Simulation summary

With DFT-r2SCAN, we obtain for AlSr2O3H (I4mm, tetragonal) (+1.5% biaxial strain in the (110) plane) (remark: without LO-TO splitting) a highest optical phonon frequency at Γ of 918 cm-1.
Calculations on AgPtSc2 (P4/mmm, tetragonal) (on the lattice of Sc2NiAg) with DFT-PBEsol (remark: without LO-TO splitting) yield a highest optical phonon frequency at Γ of 274 cm-1.
With N12, we obtain for Cu2LaMgP2 (P-3m1, trigonal) (remark: doubtful: it relaxed to a cell whose proportions differ from the given one's by over 8%; without LO-TO splitting) a highest optical phonon frequency at Γ of 314 cm-1.
With DFT-PBEsol, we obtain for Ti6HfNb2In3 (Cmmm) (-1.2% biaxial strain in the (001) plane) (remark: without LO-TO splitting) a highest optical phonon frequency at Γ of 248 cm-1.
Calculations on AlGaZn3O6 (R3m, rhombohedral) with MACE-MPA-0 (machine-learned potential) (remark: without LO-TO splitting) yield a highest optical phonon frequency at Γ of 658 cm-1.
Calculations on tetragonal IrV (+1.8% shear strain between [110] and [001]) with DFT-r2SCAN (remark: without LO-TO splitting) yield a highest optical phonon frequency at Γ of 246 cm-1.
With DFT-PBEsol, we obtain for CaRu2S4O2 (C2) (remark: without LO-TO splitting) a highest optical phonon frequency at Γ of 540 cm-1.
With DFT-PBEsol, we obtain for PbCa4TeSe4 (I4/m, tetragonal) (remark: without LO-TO splitting) a highest optical phonon frequency at Γ of 200 cm-1.